DFT results

YLiS2O8 in Amm2 / SCAN / calculated band gap 5.7 eV
ordered In1.5Al0.5BN3 in Cm, #8, at p = 2.5 GPa / r²SCAN / calculated band gap 1.0 eV
ordered Si0.5Sn0.5 in P63mc, #186 / HSE06 / calculated band gap 0.7 eV
MgO in P42/mnm / GGA-PBE / calculated band gap 3.5 eV; vs expt.: MgO (rock-salt, Fm-3m): band gap = 7.8 eV (approximate)
TaWSe4 in P2/m, #10 / LDA / calculated band gap 0.0 eV
ordered W0.5Mo0.5N in P3m1, #156, biaxially strained by -0.75% in the (0001) plane / LDA / calculated band gap 0.0 eV
Y2Sc3Al2N7 in R3m, #160, biaxially strained by +1% in the (0001) plane / GGA-PBEsol / calculated band gap 0.0 eV
LiLa2ZnIn2 in P-6m2, #187 / GGA-PBE / calculated band gap 0.0 eV
Zn4InGaO7 in P63/mmc / HSE06 / calculated band gap 2.6 eV; vs expt.: Zn4InGaO7 (amorphous): optical gap = 2.85 eV (298 K, nominal target composition, film Zn content differs, Tauc plot)
W3Pt in Cmmm, #65, at p = 4.5 GPa / GGA-PBEsol / calculated band gap 0.0 eV
InAl2P2As in P3m1, +1.12% shear strain between [1-100] and [11-20] / GW (G₀W₀@PBE) / calculated band gap 1.1 eV
VS2 in P-3m1, #164, biaxially strained by +2.4% in the (0001) plane / LDA / calculated band gap 0.0 eV